Calculated properties

| crystal | case | method | remark | energy required to break the bond at T = 0 K [eV] |
|---|---|---|---|---|
| ReOF → ReO + F (gas phase) | - | PBE0-D3(BJ)//ωB97X-D3(BJ) | not checked against measurements; a ground state's spin is unsure; lacks the spin-orbit correction | 5.87 |
| RhF₄ → RhF₃ + F (gas phase) | - | PBE0-D3(BJ)//ωB97X-D3(BJ) | not checked against measurements | 2.73 |
| the gas-phase dissociation CI3 → CI2 + I | - | B2GP-PLYP-D3(BJ)//ωB97X-D3(BJ) | not checked against measurements | 1.99 |
| SnO(OH)₂ → Sn(OH)₂ + O (gas phase) | - | r²SCAN-D4//ωB97X-D3(BJ) | not checked against measurements | 2.53 |
| VO(NH₂) → V(NH₂) + O (gas phase) | - | PBE0-D3(BJ)//ωB97X-D3(BJ) | not checked against measurements | 5.97 |
| gas-phase dissociation GeMe2(tBu) → GeMe2 + tBu | - | ωB97M-V//ωB97X-D3(BJ) | not checked against measurements; a structure keeps a stray imaginary mode | 1.65 |
| gas-phase dissociation BMe(NH2) → B(NH2) + CH3 | - | B2GP-PLYP-D3(BJ)//ωB97X-D3(BJ) | not checked against measurements | 2.97 |
| gas-phase dissociation TaF5(OMe2) → TaF5 + Me2O | - | PBE0-D3(BJ)//ωB97X-D3(BJ) | not checked against measurements | 1.00 |
| gas-phase Ta(NH₂)₃ fragmentation yielding Ta(NH₂)₂ and NH₂ | - | ωB97M-V//ωB97X-D3(BJ) | not checked against measurements | 4.27 |
| gas-phase W(C₆H₆)(CO)₂ fragmentation yielding W(C₆H₆)(CO) and CO | - | ωB97M-V//ωB97X-D3(BJ) | not checked against measurements; far from the other functionals | 2.26 |
| RuCl(CO) → Ru(CO) + Cl (gas phase) | - | CCSD(T)//ωB97X-D3(BJ) | not checked against measurements; a ground state's spin is unsure | 3.63 |
| RuH(CO)₄ → Ru(CO)₄ + H (gas phase) | - | r²SCAN-D4//ωB97X-D3(BJ) | not checked against measurements | 2.36 |
| gas-phase dissociation AlH3(NCMe) → AlH3 + MeCN | NCMe: acetonitrile | B2GP-PLYP-D3(BJ)//ωB97X-D3(BJ) | not checked against measurements | 0.87 |
| gas-phase GaH₂(NH₂) fragmentation yielding GaH₂ and NH₂ | - | r²SCAN-D4//ωB97X-D3(BJ) | not checked against measurements | 3.80 |
| gas-phase dissociation Ni(EtCp)F → Ni(EtCp) + F | - | B2GP-PLYP-D3(BJ)//ωB97X-D3(BJ) | not checked against measurements | 4.69 |
| gas-phase dissociation SnH2(tBu) → SnH2 + tBu | - | CCSD(T)//ωB97X-D3(BJ) | not checked against measurements | 1.40 |
| gas-phase dissociation Mg(NH2)(NEtMe) → Mg(NH2) + NEtMe | - | ωB97M-V//ωB97X-D3(BJ) | not checked against measurements | 3.02 |
| CH₃ → CH₂ + H (gas phase) | - | r²SCAN-D4//ωB97X-D3(BJ) | not checked against measurements | 4.62 |
| GeO(OH) → Ge(OH) + O (gas phase) | - | CCSD(T)//ωB97X-D3(BJ) | not checked against measurements | 4.12 |
| the gas-phase dissociation MeSO3H → CH3SO2 + OH | parent molecule: methanesulfonic acid | CCSD(T)//ωB97X-D3(BJ) | not checked against measurements | 3.79 |
| gas-phase dissociation AlMe2(hfac) → AlMe2 + hfac | hfac: hexafluoroacetylacetonato | r²SCAN-D4//ωB97X-D3(BJ) | not checked against measurements | 5.88 |
| gas-phase dissociation GaH3(py) → GaH3 + pyridine | py: pyridine | PBE0-D3(BJ)//ωB97X-D3(BJ) | not checked against measurements | 0.96 |
| gas-phase dissociation Al(iPr)Cl2 → AlCl2 + iPr | - | r²SCAN-D4//ωB97X-D3(BJ) | not checked against measurements | 2.78 |
| NF₂Br → NF₂ + Br (gas phase) | - | B2GP-PLYP-D3(BJ)//ωB97X-D3(BJ) | not checked against measurements | 0.88 |